With r2SCAN meta-GGA, we obtain for trigonal Al$_{2}$B$_{2}$O$_{7}$Sr in #149 an optical dielectric constant of 2.36, a lowest optical phonon frequency at Γ of 78 cm^-1 and a highest phonon frequency at Γ with the non-analytical term correction of 1414 cm^-1.
With HSE06, on the structure from r2SCAN, we obtain for orthorhombic LiO$_{3}$ in #44 an optical dielectric constant of 2.85.